First-principles data

Q: What does PBEsol give for cesium lithium tantalum oxide (CsLiTa2O6) (space group P4/mmm)?
A: The lowest optical phonon at the zone centre (negative if imaginary) is -209.8 cm⁻¹.

Task: estimate the MACE-MPA-0 (machine-learned potential) result for ZrTiSi2 (space group Pmmm) (at 9 GPa) (remark: doubtful: it relaxed to a cell whose proportions differ from the given one's by over 8%).
Answer: volume 14.9 Å³ per atom